DFT results

We ran r²SCAN on B trapped at a vacancy of N in Ti2AlN (space group P63/mmc) (B next to 6 Ti) and found that its B LVM energy (lowest of 3 modes, fixed host) is 73 meV, its B vibrational energy ħω (middle of three modes, frozen host lattice) is 87 meV and its ħω_max of the three B modes (fixed host) is 87 meV.